Ru/NiSi(010) (single adatom, clean surface, Pnma setting with b shortest) by r2SCAN+rVV10 (remark: the thin slab distorts; the surface is metastable, as it has a lower form) → closest Si separation at the energetically most favourable adsorption site 2.29 Å, height h at the preferred adsorption site, above the top atom of the clean surface 0.53 Å, QTAIM (Bader) charge at the minimum-energy site -0.87 e, magnitude of the Hirshfeld atomic spin population N↑ − N↓ of the adatom at the minimum-energy site 0.00 Bohr magnetons